Calculated properties

When a Zn atom (bonded to 5 O at 1.95 to 2.29 Å) in a-InGaZnO4 model prepared by cooling at 270 K/ps (pristine structure from quench run 3) is calculated with HSE06 on r²SCAN geometries (remark: such values missed their lab check; a learned potential made the glass; the sign means little, as η is near 1), the ⁶⁷Zn NQCC (C_Q) is -22.2 MHz.